First-principles data

crystal  space group  case  method  result
orthorhombic Hf4CN3  Cmmm, No. 65  uniaxial strain ε = +0.75% along [010]  DFT (PBEsol)  distance from N to its farthest first-shell neighbor 2.299 Å; average Poisson strain -0.119 %
orthorhombic ordered Sc0.8In0.2N  Immm, No. 71  ε_biax = +1.5% in the (001) plane  DFT (r2SCAN)  distance from N to its farthest first-shell neighbor 2.334 Å; (001) out-of-plane strain -0.718 %